First-principles data

| formula | space group | system | functional | calculated energy band gap [eV] | experiment |
|---|---|---|---|---|---|
| AsBeNa | P6_3/mmc | on the lattice of NaBeSb | DFT-HSE06 | 1.80 | - |
| B2BaO6Pb | R-3 | +3% biaxial strain in the (10-10) plane, other dimensions held | DD-r²SCANH | 4.37 | - |
| MgNiPtZn | I-4m2 | - | DFT-PBEsol | 0.00 | - |
| Ba2CuNiO4 | C2/m | -3% biaxial strain in the (001) plane, other dimensions held | DFT-r2SCAN | 1.01 | - |
| Al4CuGa2La | P4/mmm | on the lattice of LaAuGa2Al4 | DFT-r2SCAN | 0.00 | - |
| YTiNi4Ga2 | P-6m2 | - | r²SCAN+rVV10 | 0.00 | - |
| ZrS3 | P21/m | - | revM11 | 7.00 | optical gap 2.08 eV (ZrSe3 type, single crystal, indirect exciton gap, E perpendicular to b, optical absorption) |
| zinc-blende SZn | - | +1% uniaxial strain along [001] | HISS | 3.89 | unstrained SZn (zincblende, F-43m): band gap 3.54 eV (300 K, direct) |
| InGaBAs3 | Cm | on the lattice of InGaBP3 | r²SCAN-L | 0.39 | - |
| Br3Mo | C2/m | - | LC-ωPBE | 8.84 | - |
| InO3Sr | Pm-3m | - | DFT (LDA) | 0.00 | - |
| HgMgSe4Zn2 | P-4m2 | -4.5% biaxial strain in the (001) plane | DFT-HSE06 | 1.61 | - |
| C3Si2Ta | P6_3mc | - | r²SCAN+SOC | 0.00 | - |
| AgGa2Zr | P4/mmm | +3% biaxial strain in the (001) plane, other dimensions held | sX-LDA | 0.00 | - |
| GaInO4Zn | R3m | - | DFT-HSE06 | 2.96 | GaInO4Zn (phase not stated): band gap 3.4 eV |
| BeTe | F-43m | +0.75% uniaxial strain along [001] | DFT-HSE06 | 2.68 | unstrained BeTe (zinc blende, F-43m): band gap 2.8 eV (300 K, indirect, optical reflection) |